DFT results

DFT-PBEsol predicts that Li2AgF6 [P42/mnm] has an enthalpy of formation of -1.82 eV per atom.
PET-MAD-S 1.6 (machine-learned potential) gives LaSc2AlN4 [I-4m2, tetragonal] an enthalpy of formation of -1.44 eV per atom.
DFT-PBEsol predicts that Ti3Ta3C4Si2 [P3m1, trigonal] has an enthalpy of formation of -0.78 eV per atom.
RPBE predicts that Co2AgCu3 [Pm, monoclinic] has an enthalpy of formation of 0.22 eV per atom.
DFT-r2SCAN gives Ge2ZnO3 [C2/m, monoclinic] an enthalpy of formation of -1.25 eV per atom.
DFT-PBE gives WVO4 [P-421m, tetragonal] an enthalpy of formation of -2.16 eV per atom.
DFT (LDA) gives Y2Sc5N7 [R-3m] an enthalpy of formation of -2.21 eV per atom.
SevenNet-0 (machine-learned potential) predicts that GaMgInO4 [R3m] has an enthalpy of formation of -2.04 eV per atom.
When AlP (F-43m) is measured, the formation enthalpy is -166.5 kJ/mol (single crystal, 298 K). SCAN predicts that aluminum monophosphide [P-6m2, hexagonal] has an enthalpy of formation of -0.15 eV per atom.
PET-OMat-S (machine-learned potential) gives CrRu2Si [Fm-3m, cubic] (remark: not the ground state) an enthalpy of formation of -0.40 eV per atom.
DFT-PBE predicts that Hf2NbN3 [P-3m1, trigonal] has an enthalpy of formation of -1.52 eV per atom.
MS2 gives Ba2ZnReO6 [Fm-3m] (remark: doubtful: it includes the strain energy of another functional's geometry) an enthalpy of formation of -2.26 eV per atom.
vdW-DF predicts that As3AlB2N6 [Amm2, orthorhombic] (remark: doubtful: it includes the strain energy of another functional's geometry) has an enthalpy of formation of 0.08 eV per atom.
MACE-MPA-0 (machine-learned potential) predicts that Ni5Ge3 [Cmmm, orthorhombic] has an enthalpy of formation of -0.25 eV per atom.
DFT-PBEsol predicts that K3Ta2NbS9 [P4/mmm, tetragonal] has an enthalpy of formation of -1.03 eV per atom.
SevenNet-l3i5 (machine-learned potential) gives K3B2Ta2NbO12 [Amm2] an enthalpy of formation of -2.59 eV per atom.